Simulation summary

Task: estimate the RPBE result for the Σ3 (112)[1-10] symmetric tilt CSL boundary in CsCl-type NiAl with Al substituted by Mg (1 solute atom per 0.80 nm²) (remark: not checked against measurements).
Answer: segregation energy from a substitutional site in bulk NiAl (negative if bound) (most stable site) -0.08 eV